DFT results

[PET-MAD (a learned potential)] gallium diffusing via Si⁰–Si³⁺–O at the SiO2/Si(111) interface (model A, entry 3, Si–Si bond length 2.34 Å, Si–O–Si bond angle 124°): energy after the jump minus energy before = 1.27 eV, diffusion barrier = 1.32 eV
[PET-MAD (a learned potential)] S-doped Mo Σ17(334) grain boundary (tight substitutional site): segregation energy per defect = -2.47 eV, excess free volume = 0.481 Å
[PET-MAD (a learned potential, unrelaxed)] As-doped a-Ti0.50Ge0.50/Ge contact (sample 2, dopant on Ge site 1 in plane 3, with 4 Ge neighbors): bulk-to-site segregation energy = -0.202 eV
[OrbMol (a learned potential, on PBE0 structures)] the insertion of AlH into H3Ge-Cl: precursor complex binding energy = 12.24 kJ/mol, energy barrier of the insertion reaction = 30.22 kJ/mol, ΔE_r = -216.09 kJ/mol
[HSE06 + spin-orbit coupling] B-doped a-Ti0.50Si0.50/Si contact (sample 26, dopant on Si site 1 in plane 3, with 4 Si neighbors): bulk-to-site segregation energy = -1.20 eV, change in electron barrier height (ΔΦ_B,n) = 0.427 eV
[PET-MAD (a learned potential)] Mo Σ13(510) GB with interstitial O at site 1: segregation energy per defect = -2.18 eV, grain boundary excess energy = 0.304 J m⁻², excess free volume = 0.255 Å
[r²SCAN (VASP)] O/Ni(111): O chemisorption energy at 1/4 ML = -2.42 eV, energy of adsorption of additional oxygen from 1/4 up to 1/2 monolayer coverage = -1.62 eV, work-function change Δφ at 1/4 monolayer = 0.93 eV, ν_⊥(O) at 1/4 ML = 524 cm^-1
[kinetic Monte Carlo on BEEF-vdW (VASP)] oxygen adlayer formed by exposing Ag(111) to 30 langmuirs of O2 at 400 K: oxygen coverage θ_O = 0.00 ML
[LDA (SIESTA, on a learned potential's structure, single-ζ)] Ir Σ9(221) GB + P (interstitial, site 1): area-specific resistance (ASR) = 0.6726 fΩ m²
[HSE06 + spin-orbit coupling] P for Si in plane 1 (site 3, with 1 Ti, 1 Ge and 2 Si as neighbours) at a contact of amorphous Ti0.50(Si,Ge)0.50 on Si0.5Ge0.5, sample 1: bulk-to-site segregation energy = -1.07 eV, change in electron barrier height (ΔΦ_B,n) = -0.335 eV
[LDA (VASP, on a learned potential's structure)] Cu Σ5(100) twist GB containing a vacancy at the compressed site: segregation energy per defect = -0.0722 eV, grain boundary excess energy = 1.57 J m⁻²
[PET-MAD (a learned potential)] N migration along Si²⁺-B-Si⁴⁺ (B substituting for O) at the Si(001)/SiO2 interface under +4.0% strain (model B, across site 26, Si-O-Si angle 153°): energy after the jump minus energy before = -0.344 eV, diffusion barrier = 2.17 eV
[r²SCAN (VASP, relaxed)] wide sample 3 of the Si0.5Ge0.5/amorphous Ti0.50(Si,Ge)0.50 interface with Se in place of Si at site 1 of layer 3 (surrounded by 1 Ge and 3 Si): bulk-to-site segregation energy = -1.27 eV, change in electron barrier height (ΔΦ_B,n) = -0.208 eV, added volume ΔV from the dopant = 2.36 Å^3
[r²SCAN (VASP, relaxed)] Ge-site Sb impurity in the amorphous overlayer of the Ti0.50(Si,Ge)0.50/Si0.5Ge0.5 contact (wide sample #10, site #5, neighbors Ti ×3, Ge ×1, Si ×1): bulk-to-site segregation energy = -1.45 eV, change in electron barrier height (ΔΦ_B,n) = 0.0159 eV, added volume ΔV from the dopant = 3.72 Å^3
[PET-MAD (a learned potential)] Ca migration in the +2 charge state along O-Si⁴⁺-O in a-SiO2 (model A, around site 111, Si-O-Si angles 150° and 136°): energy of formation relative to the atom in the silicon crystal and an identically charged host = -4.17 eV, energy after the jump minus energy before = 0.00159 eV
[PET-MAD (a learned potential)] (10-11) grain boundary in ruthenium where O occupies void 1 and C occupies void 2: segregation energy per defect = -0.703 eV, grain boundary excess energy = -1.31 J m⁻², excess free volume = 1.03 Å